DFT results

At the DFT-r2SCAN level, the platinum copper germanide Pt3CuGe6 [No. 166] shows a formation energy from the elements of -0.2 eV atom⁻¹. According to MACE-MPA-0 (machine-learned potential), the Ta-Ir-Rh compound Ta6IrRh [No. 200] has a formation energy from the elements of -0.4 eV atom⁻¹. Experimentally, ZrO2 (monoclinic, P21/c) has a formation enthalpy of -1080 kJ/mol (298 K). According to SOGGA11, c-zirconia has a formation energy from the elements of -3.0 eV atom⁻¹. At the r2SCAN-L level, Co5Ni3 [I-4m2] (remark: doubtful: it includes the strain energy of another functional's geometry) shows a formation energy from the elements of 0.0 eV atom⁻¹. At the DFT-r2SCAN level, RuPt3Ni4Ge4 [P3m1] (remark: doubtful: it relaxed to a cell whose proportions differ from the given one's by over 8%) shows a formation energy from the elements of -0.2 eV atom⁻¹. According to DFT-r2SCAN, the Pd-In compound Pd3In2 [No. 164] has a formation energy from the elements of -0.4 eV atom⁻¹. At the SevenNet-0+D3(BJ) (machine-learned potential) level, C5H13Cl3N2Mg [No. 4] shows a formation energy from the elements of -0.5 eV atom⁻¹. According to DFT-PBEsol, the Sr-Mg-Zn compound SrMg6Zn4 [No. 187] has a formation energy from the elements of -0.1 eV atom⁻¹. At the DFT-HSE06 level, the strontium zirconium tin oxide Sr2ZrSnO6 [No. 12] shows a formation energy from the elements of -2.9 eV atom⁻¹. According to DFT (LDA), HfTiNi2Cu2In2 [No. 82] (remark: doubtful: it includes the strain energy of another functional's geometry) has a formation energy from the elements of -0.2 eV atom⁻¹. According to DFT-PBEsol, the vanadium iridium niobium oxide VIr2NbO8 [No. 35] has a formation energy from the elements of -1.8 eV atom⁻¹. According to DFT-r2SCAN, Ca4PS2Cl [No. 139] has a formation energy from the elements of -2.2 eV atom⁻¹. At the DFT (LDA) level, the La-Ir-Ga compound LaIr2Ga2 [No. 129] (remark: doubtful: it includes the strain energy of another functional's geometry) shows a formation energy from the elements of -0.7 eV atom⁻¹. According to DFT-r2SCAN, the zirconium aluminum germanide Zr5Al2Ge3 [No. 166] has a formation energy from the elements of -0.5 eV atom⁻¹. At the WC level, the scandium tin sulfide Sc6Sn2S [No. 164] (remark: doubtful: it includes the strain energy of another functional's geometry) shows a formation energy from the elements of -0.8 eV atom⁻¹. At the DFT-r2SCAN level, Li2CuAsS4 [No. 121] shows a formation energy from the elements of -0.7 eV atom⁻¹.